| formula | method | calculated ε(lowest unoccupied) − ε(highest occupied) [eV] |
|---|---|---|
| zinc-blende mercury sulfide | WC | 0.000 |